GaAlSb2 (Cm) | LDA | density of states within about 0.2 eV of the Fermi energy: 0.406 states/eV per atom | mean magnitude of the group velocity on the Fermi surface: 8.931 10⁵ m/s
4H-Ag (P63/mmc), (0001) surface, 16.4 Å film | r²SCAN | density of states within about 0.2 eV of the Fermi energy: 0.279 states/eV per atom
AlPt (P4/mmm, tetragonal), (110) face, 13.7 Å film | PBEsol | density of states within about 0.2 eV of the Fermi energy: 0.332 states/eV per atom
titanium(III) oxybromide (Pmmn, orthorhombic), 2D sheet, 1 layer | LDA | density of states within about 0.2 eV of the Fermi energy: 0.499 states/eV per atom
elemental tantalum (Im-3m, cubic), (110) face, 9.3 Å film | r²SCAN+rVV10 | density of states within about 0.2 eV of the Fermi energy: 1.222 states/eV per atom
NiW, (110) film, about 9 Å thick, with Pt for the outermost W | r²SCAN | density of states within about 0.2 eV of the Fermi energy: 0.937 states/eV per atom
ZrCo2Si2 (I4/mmm, tetragonal), (100) face, 7.4 Å film | optB86b-vdW | density of states within about 0.2 eV of the Fermi energy: 1.012 states/eV per atom
Al3Sn (I4/mmm), (100) surface, 4.3 Å film | revPBE+SOC | density of states within about 0.2 eV of the Fermi energy: 0.437 states/eV per atom
GaZrH3 (Cmcm, orthorhombic), (001) face, 10.9 Å film | LDA (remark: doubtful: the cells may differ in a second way, such as a distortion that only some of them made, so their differences needn't come from the stated change) | density of states within about 0.2 eV of the Fermi energy: 0.167 states/eV per atom
SnAgAu2 (P-6m2, hexagonal), (11-20) face, 6.2 Å film | PBEsol+D3(BJ) | density of states within about 0.2 eV of the Fermi energy: 0.349 states/eV per atom
Al3CuLa (I4mm, tetragonal), (100) face, 6.5 Å film | PBE | density of states within about 0.2 eV of the Fermi energy: 0.637 states/eV per atom
FeCo2 (I4/mmm) | PBE | density of states within about 0.2 eV of the Fermi energy: 0.792 states/eV per atom | mean magnitude of the group velocity on the Fermi surface: 3.726 10⁵ m/s | spin polarization around the Fermi energy: -47.51 % | largest local magnetic moment (spin contribution): 2.488 μ_B
PbGe (F-43m, cubic), (110) face, 11.4 Å film | WC (remark: doubtful) | density of states within about 0.2 eV of the Fermi energy: 0.276 states/eV per atom
TaTiGe2Si2 (F222, orthorhombic), (110) face, 4.2 Å film | r²SCAN | density of states within about 0.2 eV of the Fermi energy: 0.377 states/eV per atom
molybdenum monophosphide (P-6m2, hexagonal) | LDA | density of states within about 0.2 eV of the Fermi energy: 0.387 states/eV per atom | mean magnitude of the group velocity on the Fermi surface: 6.262 10⁵ m/s
IrTiSi2 (Pmc21, orthorhombic), (010) face, 9.3 Å film | optB88-vdW | density of states within about 0.2 eV of the Fermi energy: 0.691 states/eV per atom